Simulation summary

PBEsol predicts that ordered Sr$_{0.5}$Ca$_{0.5}$Sn$_{2}$Se$_{3}$ (C2/m, #12) has a bulk modulus of 52 GPa.

r2SCAN gives C1 N2 Nb3 W1 (Imm2) a volume of 11.8 Å³/atom.